crystal, symmetry, system, expt., theory, result
BaSrHf2O6, P4/mmm, -, -, DFT-PBEsol, atomic volume 14 Å³/atom
C1 N5 V6, "P2/m, no. 10", -, -, PET-MAD-S 1.6 (machine-learned potential), atomic volume 9 Å³/atom
Al1 In1 O3, "Cm, no. 8", -, -, DFT-PBE, ΔEf -2.2 eV per atom
Ge2 S3 Sn1, "Cm, no. 8", -, -, DFT-r2SCAN, ΔEf -0.2 eV per atom
Co1 Li6 Sn2, "P-62m, no. 189", lattice fixed to that of Li₆CoBi₂, -, DFT (LDA), total magnetic moment per atom 0.1 μB/atom
MgCd2ZnO4, P3m1, "-1.5% biaxial strain in the (11-20) plane, other dimensions held", -, HSE06@PBE, calculated VBM–CBM gap 1.8 eV
Sc5AlN6, R32, -, -, DFT-PBEsol, atomic volume 13 Å³/atom
S8 V1 W3, "P-6m2, no. 187", -, -, PBE+D3(BJ), total magnetic moment per atom 0.1 μB/atom
Cd1 Mg1 O4 Zn2, "Amm2, no. 38", +1.2% (001) biaxial strain, -, PBEsol+D3, electron band mass 0.18 m0
Mo1 O6 Re1, "P4mm, no. 99", -, -, DFT-PBEsol, density 5.812 g/cm3; mean NN distance 1.841 Å
Pd1 S2, "P6₃/mmc, no. 194", -, "Pd1 S2 (phase not stated): density 4.92 g/cm³ (phase prepared at 63 kbar, 1450 C, pycnometry)", PBE+D3(BJ), density 4.686 g/cm3; mean NN distance 2.228 Å; lattice parameter along the a axis 3.860 Å; lattice constant c 9.368 Å; shortest Pd–X distance (X any atom) 2.466 Å
Hg5 S2 Se2 Te1, "Imm2, no. 44", "Imm2 ordering, 29% unlike pairs", -, PET-OMat-S (machine-learned potential), atomic volume 30 Å³/atom
FeAg3, Pmm2, -, -, DFT-PBEsol, ΔEf 0.3 eV per atom
Co1 Fe2 Ni4 Pt1, "Pmm2, no. 25", -, -, PET-OMat-S (machine-learned potential), ΔEf -0.1 eV per atom
Ti2Ag, I4/mmm, +3% uniaxial strain along [110], -, DFT-PBEsol, lowest optical-branch frequency at the BZ center (negative for an imaginary mode) 129.9 cm⁻¹
Hf1 O2, "P4₂/nmc, no. 137", -, Hf1 O2 (phase not stated): band gap 5.8 eV (approximate value), DFT-PBE, calculated VBM–CBM gap 4.7 eV